Calculated properties

crystal, space group, system, functional, density of electronic states g(E) within roughly 0.4 eV on either side of the Fermi level [states/eV per atom]
tetragonal YRhAl5, P4/mmm, "Al-site Cd (Cd_Al) (12-fold site), 10% Cd", r2SCAN, 0.264
orthorhombic W2Ru2Cu3Ni, Fmmm, -, AM05, 0.748